{"formula": "Ag2HgSiS4", "sg": "Pmn21", "xc": "MGGAC", "calculated E_g [eV]": 1.44}
{"formula": "C4H12F4O2S2Sn2", "sg": "P-1", "xc": "HSE06+D3(BJ)", "calculated E_g [eV]": 5.10}
{"formula": "Li2MgSnS4", "sg": "Pc", "xc": "HSE06@PBE", "calculated E_g [eV]": 3.61}
{"formula": "Cd5STe4", "sg": "Imm2", "xc": "HSE06 hybrid DFT", "calculated E_g [eV]": 1.43}